triclinic Hf4Zr3SbO16 (No. 1) / DFT-HSE06 / bandgap calculated with spin–orbit coupling (SOC) 3.48 eV
tetragonal Re2Fe (No. 139), spin polarization neglected / DFT-r2SCAN / heat of formation 0.49 eV atom⁻¹
tetragonal Li10Mg4O9 (No. 137) / DFT-HSE06 / volume per atom 9.4 Å³/atom
Sr2Ta2O7 (Cmc21) / r2SCAN+rVV10 / average surface energy of the equilibrium crystal shape 1.08 J/m2 / dominant facet family's share of the equilibrium crystal shape (ECS) area 42 % / flatness of the equilibrium crystal habit 1.85
orthorhombic NiAl2O4 (No. 62) / r2SCAN+U / modulus of elasticity in shear 95 GPa / Young's modulus of elasticity 241 GPa
rhombohedral Mg8Hg7TcTe16 (No. 160) / r2SCAN+rVV10 / maximum on-site magnetic moment 3.35 μB / Js 0.00 T / E(lowest non-FM order) − E(FM) -54 meV per magnetic atom
orthorhombic PdAu9Ta12N10(010) slab (No. 25) / RPBE (remark: on the PdAu side of (010), O next to Pd, H to Au and Pd) / DFT-RPBE energy of side-by-side H2O dissociation products 0.87 eV
trigonal Rh5Ge3 (No. 164) / DFT-r2SCAN / computed band-gap energy 0.00 eV [lab value: Rh5Ge3 (Pbam): band gap 0 eV (a metal, no gap)]
orthorhombic Tl2Cu7Mg16Al7Se32 (No. 38) / r2SCANh / magnetic moment 0.00 Bohr magnetons per atom
cubic Zr4C3N (No. 221) / DFT-r2SCAN / crystallographic density Dx 6.72 g/cm^3 / energy above the lowest-energy combination of other phases -1 meV atom⁻¹ / E_coh 7.58 eV atom⁻¹ / density of states at the Fermi level 0.19 per eV per atom
orthorhombic Li2CdSnS4 (No. 31) / HSE06+D3 / computed minimum direct energy gap 3.20 eV / bandgap calculated with spin–orbit coupling (SOC) 3.18 eV / crystallographic density Dx 3.59 g/cm^3 / energy above the lowest-energy combination of other phases 1 meV atom⁻¹ [lab value: band gap 3.26 eV (orthorhombic)]
Rb2NiTeO6 (P-3m1) / B3LYP / magnetic moment 0.00 Bohr magnetons per atom
hexagonal Sr2Ca3V3O13(0001) slab (No. 176) / DFT-r2SCAN (remark: on (0001), nearest to O) / CH4 dissociation barrier relative to the adsorbed molecule at the r2SCAN level 0.18 eV / TS energy for CH4 bond scission calculated with the r2SCAN meta-GGA 0.00 eV / DFT-r2SCAN energy of side-by-side CH4 dissociation products -0.62 eV
orthorhombic ordered NaTa0.5Nb0.5O2 (No. 51), H_i defect / r2SCAN+rVV10, against HSE06's band edges / defect donor level below the conduction band edge 1.08 eV / acceptor level above the VBM 1.59 eV / depth of the deepest CTL from the closest band edge 1.08 eV
Co4Sb9As3 (R-3) / DFT-HSE06 / computed minimum direct energy gap 0.72 eV
monoclinic V8FeNi7Cu8 (No. 6) / DFT-r2SCAN / volume per atom 11.6 Å³/atom